Calculated properties

Within DFT-PBEsol, Tm3Ru2Ge3 (Cmcm, orthorhombic) is found to have an energy of formation of -0.82 eV per atom.
Within r2SCAN+rVV10, from the optical spectrum, Ti5O2 (C2/m) is found to have a plasma energy of the free electrons of 2.48 eV.